Computed values

PBEsol+DMFT run on Hf3NbCN2 [I4mm] finished: largest persistent d-electron local moment in the paramagnet = 0.080 μ_B, maximum instantaneous local moment of a d shell = 1.642 μ_B, mass enhancement factor = 1.039
MS-B86bl run on WCr2 [Fd-3m], Ni substituting for Cr, 1 in 16 finished: mean density of states in a window of roughly ±0.4 eV centred on E_F = 1.134 states/eV per atom
OFR2 run on SrCu2O3 [Cmmm] finished: mean density of states in a window of roughly ±0.4 eV centred on E_F = 0.306 states/eV per atom
DFT-HSE06 run on Pd8SnAs2 [P-1], (100) surface, 4.5 Å film finished: mean density of states in a window of roughly ±0.2 eV centred on E_F = 0.242 states/eV per atom
DFT (LDA) run on Sc4Ir7Ge6 [Im-3m] finished: mean density of states in a window of roughly ±0.4 eV centred on E_F = 0.413 states/eV per atom
DFT-PBEsol run on ScSbO4 [Cmmm] finished: bulk modulus K = 184 GPa
DFT-HSE06 run on Sc3O [P6_3/mcm], neutral interstitial Sc (Sc_i), 24-atom cell, O-rich (remark: doubtful: it includes the strain energy of another functional's geometry) finished: defect formation energy = 5.22 eV
MACE-MPA-0 (machine-learned potential) run on Ni4CuIn [F-43m], Zn incorporated on the Ni sublattice (ZnNi), 1 in 16 (remark: not the ground state) finished: substitutional energy = -0.31 eV